Simulation summary

Measurements on undoped Ta2O5 (phase not stated) find a band gap of 4.0 eV. Iridium on the tantalum site (IrTa) in B-Ta2O5 (space group C2/c) (1-in-8 replacement) was studied in DSH, where its calculated largest energy gap near the Fermi level equals 2.788 eV, its calculated ε(lowest unoccupied) − ε(highest occupied) equals 2.788 eV and its total spin moment m_s of the cell equals 2 μ_B.

Arsenic on the nitrogen site (AsN) (site 1 of 2) in α-SrCN2 (1-in-16 replacement) was studied in HSE12, where its calculated largest energy gap near the Fermi level equals 4.229 eV and its calculated ε(lowest unoccupied) − ε(highest occupied) equals 4.229 eV.

Within revTPSS, Bi1 O8 V2 Y1 (space group I-4m2) is found to have a volume per atom of 14 A^3/atom.

O3 Sr1 Tc1(0 0 1) surface (space group C2/m) (8.2 Å slab) was studied in r2SCAN+rVV10, where its γ_surf equals 1.3 J m-2.